Calculated properties

According to r2SCAN+rVV10, a C atom (bonded to 3 H and N; one of 4 alike) of gaseous tetrakis(ethylmethylamido)hafnium (Hf(NEtMe)4) (isolated gas-phase molecule) has a shortest bond length C-H of 1.09 Å, a longest bond length C-H of 1.10 Å and a bond length C-N of 1.45 Å.